First-principles data

r2SCAN+rVV10 run on Pca2₁ Hf₀.₂₅Zr₀.₇₅O₂ with 3.12% Ti on the cation sites, zero stress, single Zr₂₄Hf₇TiO₆₄ SQS, homogeneous polarization switching via Pbcm, O ions crossing the cation planes (remark: this method missed its lab check; real films switch at far lower fields) finished: intrinsic coercive field from max. dE/dP along the path, forward switching = 13.9 MV/cm, intrinsic coercive field for backward switching, from the steepest slope of the energy path = 13.8 MV/cm
optB88-vdW//rev-vdW-DF2 run on reaction HI* → H* + I* on Ru(0001) precovered with 1.9 (EtCp) per nm², lateral cell area: 1.59 nm² (remark: the same calculation in rev-vdW-DF2 missed its lab check on clean surfaces' barriers) finished: energy barrier for the surface reaction from the adsorbed initial state = 0.17 eV, transition-state energy relative to the separately adsorbed products = 2.48 eV